Computed values

According to Stillinger-Weber (force field), trigonal ordered Cd0.5Zn0.5Se0.5Te0.5 (P3m1) (-3% uniaxial strain along [1-100]) has a lowest zone-center optical phonon frequency (negative if imaginary) of 68.21 cm⁻¹. According to MACE-MPA-0 (machine-learned potential), hexagonal sodium antimonide has a lowest zone-center optical phonon frequency (negative if imaginary) of 45.30 cm⁻¹. According to MACE-MPA-0 (machine-learned potential), orthorhombic HfNbO6Si (Imm2) has a lowest zone-center optical phonon frequency (negative if imaginary) of -270.5 cm⁻¹. According to MACE-MPA-0+D3(BJ) (machine-learned potential), an atomically thin sheet of BiSSbTe2 (+4.5% biaxial strain in its plane) has a lowest zone-center optical phonon frequency (negative if imaginary) of 35.41 cm⁻¹. According to PBEsol, PbFCl-type lanthanum fluorosulfide has a lowest zone-center optical phonon frequency (negative if imaginary) of 90.04 cm⁻¹. According to MACE-MPA-0+D3(BJ) (machine-learned potential), an atomically thin sheet of ordered In0.5Ga0.5Se has a lowest zone-center optical phonon frequency (negative if imaginary) of 48.01 cm⁻¹. At the PET-OMat-S (machine-learned potential) level, ZrCuAl2 (P4/nmm) shows a lowest zone-center optical phonon frequency (negative if imaginary) of 120.0 cm⁻¹. According to MACE-MPA-0 (machine-learned potential), orthorhombic ordered Hf0.25Zr0.25Ti0.5N (Pmmm) has a lowest zone-center optical phonon frequency (negative if imaginary) of 81.84 cm⁻¹. At the r²SCAN level, hexagonal HfRe2 (P63/mmc) (-0.75% biaxial strain in the (0001) plane) shows a lowest zone-center optical phonon frequency (negative if imaginary) of 75.24 cm⁻¹. At the SevenNet-l3i5 (machine-learned potential) level, hexagonal GeNiSi (P63/mmc) shows a lowest zone-center optical phonon frequency (negative if imaginary) of -150.9 cm⁻¹. At the PBEsol level, PdNi2 (P-3m1) shows a lowest zone-center optical phonon frequency (negative if imaginary) of 99.55 cm⁻¹. At the LDA level, trigonal C2SiTi (P3m1) shows a lowest zone-center optical phonon frequency (negative if imaginary) of 61.09 cm⁻¹. At the SevenNet-0 (machine-learned potential) level, cubic perovskite cesium cadmium fluoride (Pm-3m) shows a lowest zone-center optical phonon frequency (negative if imaginary) of 70.37 cm⁻¹. According to PBE, cubic strontium zinc tungstate (Fm-3m) has a lowest zone-center optical phonon frequency (negative if imaginary) of -139.3 cm⁻¹. At the PET-OMat-S (machine-learned potential) level, trigonal HgMg2Se3 (P-3m1) (on the lattice of PbMg2Se3) shows a lowest zone-center optical phonon frequency (negative if imaginary) of -75.22 cm⁻¹. According to SevenNet-l3i5 (machine-learned potential), tetragonal O6Sc2SrZr (I-42m) has a lowest zone-center optical phonon frequency (negative if imaginary) of -248.5 cm⁻¹. According to PET-OMAD-S (machine-learned potential), SbGaPAs (R3m) has a lowest zone-center optical phonon frequency (negative if imaginary) of 49.70 cm⁻¹. At the PET-OMAD-S (machine-learned potential) level, TaP (I41md) (-4.5% uniaxial strain along [100]) shows a lowest zone-center optical phonon frequency (negative if imaginary) of 133.5 cm⁻¹. According to r²SCAN, hexagonal tungsten phosphide (P-6m2) has a lowest zone-center optical phonon frequency (negative if imaginary) of 394.6 cm⁻¹. At the LDA level, monoclinic ordered In0.25Ga0.75Sb0.75As0.25 (Cm) shows a lowest zone-center optical phonon frequency (negative if imaginary) of 37.68 cm⁻¹. At the SevenNet-l3i5 (machine-learned potential) level, trigonal MoN2Zr (P-3m1) shows a lowest zone-center optical phonon frequency (negative if imaginary) of 83.21 cm⁻¹. At the PBEsol level, rhombohedral ordered Sn0.75Si0.25O2 (R-3) shows a lowest zone-center optical phonon frequency (negative if imaginary) of 90.13 cm⁻¹, a mean clamped-ion dielectric constant of 5.256 and a static refractive index n(0) averaged over directions of 2.293. At the PBEsol level, K3Sb (P63/mmc) shows a lowest zone-center optical phonon frequency (negative if imaginary) of 37.05 cm⁻¹. According to PET-OMat-S (machine-learned potential), monoclinic BIn3N6Sc2 (Cm) has a lowest zone-center optical phonon frequency (negative if imaginary) of -480.7 cm⁻¹.